NaCaPbNbO6 in F-43m
functional: DFT-PBEsol
theoretical band gap: 1.9 eV

Nb4LiAlC2 in P-6m2, on the lattice of Nb4ZnAlC2
functional: optB88-vdW
theoretical band gap: 0.0 eV

YGaSnSi in P4/mmm, No. 123, (110)-plane biaxial strain: +2%
functional: DFT-r2SCAN
theoretical band gap: 0.0 eV

Ti2FeCu in P4/mmm, No. 123
functional: HISS
theoretical band gap: 0.0 eV

Ir3Cu in I4/mmm, No. 139
functional: rMS-RPBEl
theoretical band gap: 0.0 eV

NbPd6Cu in Amm2, No. 38, (010)-plane biaxial strain: +3%
functional: DFT-HSE06
theoretical band gap: 0.0 eV

MoNi4Cu in I422, No. 97
functional: DFT-r2SCAN
theoretical band gap: 0.0 eV

MgHgBeS3 in P3m1, No. 156
functional: GW (G₀W₀@PBE)
theoretical band gap: 2.1 eV

SmAgGe in Cmc21, No. 36
functional: DFT-PBEsol
theoretical band gap: 0.0 eV

Xe in Im-3m, No. 229, applied [001]–[110] shear of +2.4%
functional: DSH
theoretical band gap: 10.3 eV
lab value: unstrained Xe (solid, Fm-3m): band gap = 9.33 eV

MnAu5 in Pmmn, No. 59, moments aligned ferromagnetically
functional: DFT-PBEsol
theoretical band gap: 0.0 eV

HgZn3S2Te2 in R3m, No. 160
functional: DFT-r2SCAN
theoretical band gap: 0.0 eV

TiFePt2 in I4/mmm
functional: DFT-HSE06
theoretical band gap: 0.0 eV

AgHg2GaS4 in I-42m, No. 121
functional: DFT-HSE06
theoretical band gap: 1.2 eV

V3WC4 in P4/mmm, No. 123
functional: DFT-r2SCAN
theoretical band gap: 0.0 eV

C2H6N10O2 in P-1, No. 2, (001)-plane biaxial strain: +2%
functional: HSE06+D3
theoretical band gap: 4.7 eV